Computed values

- WSi2 (I4/mmm), Cu on W's site at the stacking fault on (110), with a shift of 1/4[1-11]: PBEsol on r2SCAN geometries (remark: not checked against measurements) ΔE_seg (site adjacent to the fault plane, nearest position, negative = segregation favored) 0.448 eV, minimum segregation energy among sites near the fault, negative if attractive -0.289 eV
- monoclinic HfO2 (P21/c), interstitial B, charge 0, spin 1/2, about C1 symmetry, nucleus: O with 1 B at 1.48 Å and 3 Hf at 2.10 to 2.21 Å, 1.48 Å from the atom with the most spin: HSE06 hybrid DFT (remark: this charge is never the stable one) smallest-magnitude principal value of the ¹⁷O hyperfine tensor -3.31 MHz, oxygen-17 hyperfine interaction tensor eigenvalue with the middle absolute value -5.07 MHz, oxygen-17 hyperfine interaction tensor eigenvalue farthest from zero -24.0 MHz, A_iso^core(¹⁷O) 3.29 MHz
- loss of one O atom from adsorbed RuO3 to the Ru(0001) surface, leaving RuO2* and O*, at a CO precoverage of 7.9 per nm², A = 1.02 nm²: RPBE//rev-vdW-DF2 (remark: the top lies below the separated reactants or products) forward activation barrier from the adsorbed reactant -0.24 eV, activation barrier for the back reaction starting from separately adsorbed products 0.29 eV, change in transition-state energy from the clean surface, with both energies relative to the gas 1.43 eV
- layer of CO adsorbates on the mixed Sc–Si termination of ScSi(010) (axis convention c < a < b), A = 1.16 nm²: rev-vdW-DF2 (remark: the surface itself rearranges; the program warned about an electronic state) work function at a coverage of 13.8 per nm² 4.60 eV, mean net charge per adsorbate from Bader analysis, coverage 13.8 per nm² -1.09 e
- SiO2 on the polar faces of 4H-SiC (model 3), model's 6 Si atoms bonded to three O and one C in the amorphous SiO2 in a stack: PBEsol on HSE06 geometries (remark: atoms' shifts narrowly missed their lab check; one small model of the interface; the frozen core made Si's shifts 12% too large in test molecules; includes this model's interface dipole) mean initial-state Si 2p binding-energy shift (relative to the mean line inside the 4H-SiC) 0.81 eV, lowest initial-state Si 2p binding-energy shift (relative to the mean line inside the 4H-SiC) 0.57 eV, highest initial-state Si 2p binding-energy shift (relative to the mean line inside the 4H-SiC) 1.11 eV
- substrate-free 1L-SnO with one adsorbed Au atom: r2SCAN+rVV10 (remark: such values missed their lab check) ε(+2/+1) − E_v -0.68 eV, E_c − ε(+2/+1) 4.10 eV, ε(+2/+1) vs. vacuum -6.53 eV, ε(+1/0) − E_v 1.07 eV, E_c − ε(+1/0) 2.35 eV, ε(+1/0) vs. vacuum -4.79 eV
- single Ru adatom on bare wurtzite ZnO(10-10): r2SCAN+rVV10 (remark: this method missed its lab check on metal adatoms; functionals disagree on its spin; one such structure, met by chance) E_ads (free-atom reference) after it has entered or rearranged the surface -2.878 eV
- AlAs (F-43m, no. 216), under (111)[1-10] shear, all other stress components relaxed: r2SCAN meta-GGA (remark: not checked against measurements) γ_eng at τ_peak 35 %
- amorphous InGaZnO_x (In/Ga/Zn molar ratio 5/1/6), Zn atom (bonded to 4 O at 1.97 to 2.00 Å), undefected host, quenched structure no. 3: r2SCAN meta-GGA (remark: such values missed their lab check; a learned potential made the glass) ⁶⁷Zn quadrupole coupling constant (C_Q) 11.1 MHz, EFG asymmetry parameter η 0.81
- β-Si3N4, interstitial hydrogen neighboring a vacancy on the nitrogen sublattice, charge -1, spin 1/2, on the N site with 3 Si at a mean 1.74 Å, about C1 symmetry, nucleus: Si with 3 N at 1.79 to 1.82 Å, 2.79 Å from the atom with the most spin: DD-PBE0 on HSE06 geometries (remark: this charge is never the stable one) atomic spin population (Voronoi partitioning) 0.133 electrons
- MoSi2, step along [1-10] on the (110) surface, C11b structure, unreconstructed, one layer high, from the vicinal (1 1 -1) surface with terraces 7.8 Å wide, lowest-energy edge termination in PBEsol at midway chemical potentials, whose least coordinated atom is Si with 5 neighbours, with 1 more Si atom per period than the crystal and its terraces would have: DFT (PBEsol) step relaxation energy per period (unrelaxed minus relaxed) 117 meV, number of missing neighbors within 3.13 Å per step period, in excess of those of the terraces 4, periodicity L along the step direction 4.51 Å, height of the surface step 2.26 Å
- β-Ga2O3 (C2/m, no. 12), oxygen self-interstitial, charge +1, spin 1/2, about C1 symmetry, nucleus: Ga with 4 O at 1.79 to 2.05 Å, 2.39 Å from the atom with the most spin: HSE06 hybrid DFT (remark: the isotropic part lacks core polarization) A_iso(⁶⁹Ga) -6.65 MHz, anisotropic part (A∥ − a_iso)/2 of the ⁶⁹Ga hyperfine interaction 1.05 MHz
- InMe3 adsorbed on Ge(100)-(2×1), with one Cl on each dimer atom, coverage 0.78 per nm², reacted: split into InC2H6Cl (with Cl from the surface, unbound) and CH3 (on Ge), 1 In-C bond opened: ωB97M-V//r2SCAN+rVV10 (remark: not checked against measurements; other products may be lower) adsorption energy with surface reaction, referenced to the gas-phase molecule (exothermic negative) -2.02 eV
- FeSi-type RuSi (P213, no. 198), substitutional antimony impurity at the silicon site, atoms exchanged with reservoirs of the pure elements: rev-vdW-DF2 with HSE06 band edges (remark: an unsure finite-size correction; not checked against measurements) midgap formation energy 2.41 eV, equilibrium charge state for a mid-gap Fermi level 1 e
- the gas-phase dissociative ionization e⁻ + BMe2(SMe) → BMe(SMe)⁺ + CH3 + 2 e⁻: ωB97M-V//ωB97X-D3(BJ) (remark: not checked against measurements) 0 K thermochemical threshold energy 10.62 eV
- aqueous conversion of [V(OH)2(H2O)4]⁺ (octahedral, triplet) to [V(OH)2(H2O)3]⁺ (trigonal bipyramidal, triplet), reaction balanced with liquid water: ωB97M-V/SMD//B3LYP-D4 with no outer waters (remark: not checked against measurements) ΔG⦵ at 25 °C 5.2 kJ mol⁻¹
- regular O atom near the interface of amorphous Al2O3 on ZnO(11-20), 0.8 Å into the amorphous Al2O3 from interface 2, total charge +1, reaction: O-H → H on another O, sought towards the channel's middle: r2SCAN meta-GGA (remark: one path at one site in one model; the products have a lower arrangement; only H's modes are counted; not checked against measurements) ZPE correction to E_a,fwd with ordinary hydrogen (protium) -0.135 eV, zero-point correction to the forward migration or reaction barrier for ²H -0.096 eV, zero-point energy correction to the reverse barrier for hydrogen -0.144 eV, ZPE(transition state) − ZPE(final state) for deuterium -0.102 eV, ΔZPE of reaction for H 0.009 eV, ZPE correction to ΔE_rxn with D in place of H 0.006 eV
- gas-phase reaction SnBr4 → SnBr3 + Br: PBE0-D3(BJ) Sn-Br bond length to the leaving ligand in the reactant 2.445 Å, total WMBO to the leaving ligand 0.88, relaxed bond force constant k_relaxed for the bond that dissociates 203 N/m, sum of Bader atomic charges over the leaving ligand in the reactant -0.44 e, D_e to unrelaxed fragments 302 kJ mol⁻¹
- hydroxylated α-quartz SiO2(0001) (9.7 geminal silanols/nm²), etch step (*O)2SiF2 + FNO(g) → (*O)SiF3 + *ONO (FNO breaking the Si-O back bond), in-plane cell area of 1.44 nm²: r2SCAN+rVV10 (remark: charges from the smooth valence density) net charge of the gas-derived atoms from Bader analysis of the adsorbed product state -0.65 e
- a regular Si-Si bond near the interface of SiO2 on Si0.75Ge0.25(001) strained to Si, 1.6 Å into the Si0.75Ge0.25 from interface 1, total charge 0, reaction: Si-Si + HF → Si-F + H-Si: r2SCAN meta-GGA (remark: one path at one site in one model; not checked against measurements) energy of the reaction-path starting point relative to the neutral site and HF at infinite separation -0.34 eV, apparent reaction barrier measured from the isolated neutral site and gaseous HF 1.61 eV
- sinoite (Si2N2O), nitrogen-on-oxygen antisite defect, charge +1, spin 1, about Cs symmetry, nucleus: Si with 4 N at 1.69 to 1.77 Å, 1.77 Å from the atom with the most spin, mean of 2 alike: r2SCAN on HSE06 geometries (remark: HSE06, which gave the structure, may spread the hole too far) atomic spin population (Voronoi partitioning) -0.020 electrons
- the aqueous equilibrium [MoO4]²⁻ + H4SiO4 ⇌ [MoO3(H2SiO4)]²⁻ + H2O, ligand, in any protonation state: silicate: DLPNO-CCSD(T)/CBS//B3LYP-D4 plus ωB97M-V/SMD solvation with no outer waters (remark: not checked against measurements, and ωB97M-V/SMD's mean absolute error on binding constants is 8.1 log units) log_10 K (25 °C) -2.6
- neutral C atom interacting with a neutral Hf atom in vacuum, lowest electronic state located, positive if the negative end points away from Hf: scalar-relativistic r2SCAN μ at 1.1 Å separation 0.11 D, μ at 1.2 Å separation 2.82 D, μ at 1.3 Å separation 1.70 D, μ at 1.4 Å separation 2.43 D, μ at 1.5 Å separation 3.14 D, μ at 1.6 Å separation 3.79 D
- molecular O2 at an interstitial site in a-InGaZnO4 with a reduced density of 5.24 g/cm³, vs. gas-phase O2, Fermi level set to the CB edge, site by a void, relaxed structure for q = 0: triplet O2, zero metal coordination on each O: HISS (remark: a learned potential made the glass; not checked against measurements, and a related check on crystals missed; without dispersion; one site in one model; includes a lasting rearrangement of the glass) formation energy in charge state -1 -0.84 eV, formation energy in charge state -2 -2.20 eV
- C2H4* dissociation to 2 CH2* on Co(0001): optB88-vdW//rev-vdW-DF2 (remark: not checked against measurements) energy of reaction with all species adsorbed separately 0.55 eV
- dissociation of adsorbed CH2F2 into adsorbed CHF2 and H on Ir(211): harmonic transition-state theory on RPBE//rev-vdW-DF2 log10 of the reverse reaction rate per site in s⁻¹ at unit coverages and 300 °C 2.9, log10 γ at 300 °C, γ = reaction probability per gas-surface collision -7.6
- gas-phase dissociative ionization e⁻ + SiHMe2Cl → SiMe2Cl⁺ + H + 2 e⁻: ωB97M-V//ωB97X-D3(BJ) (remark: not checked against measurements) 0 K thermochemical threshold energy 10.58 eV
- P42/nmc tetragonal ZrO2, In on 6.25% of cation sites, compensating O vacancies on 1.56% of O sites, zero pressure, one Zr30In2O63 SQS: HSE06 on r2SCAN+rVV10 geometries (remark: not checked against measurements) energy of the highest filled state with respect to the polar Pca2_1 phase's, with the anions as the alignment reference -0.13 eV, CBM relative to the polar Pca21 phase's CBM, anion-aligned 0.15 eV
- gas-phase reaction Ge(dmap)2 → Ge(dmap) + dmap, dmap: 1-dimethylamino-2-propoxo: r2SCAN-D4//PBE0-D3(BJ) (remark: not checked against measurements) bond dissociation energy at 298 K (as an enthalpy) 361.5 kJ mol⁻¹
- SiH3N(C(CH3)(NCH3))(CH3) adsorbed on Si-terminated MnP-type RhSi(011) (axes b < a < c): rev-vdW-DF2 (remark: this method missed its lab check; some starts fell apart, so it may be short-lived) adsorption energy (negative values indicate binding) -1.67 eV, ΔE_form (ref. CH4(g), NH3(g), SiH4(g), H2(g)) 2.60 eV
- gas-phase reaction AlH2(MeCp) → AlH(MeCp) + H: a collision-limit estimate on r2SCAN-D4//PBE0-D3(BJ) with Lindemann falloff (remark: not checked against measurements) upper-limit log10 k (k in s⁻¹) at 300 °C with 100 Pa of N2 as bath gas -12.3
- gas-phase ligand-exchange reaction MoO2Cl2 + SiH(CH3)3 → MoH(O)2Cl + SiCl(CH3)3: PBE0-D3(BJ)//ωB97X-D3(BJ) (remark: not checked against measurements) ΔH‡(298 K) relative to separated reactants on the singlet surface 67.8 kJ mol⁻¹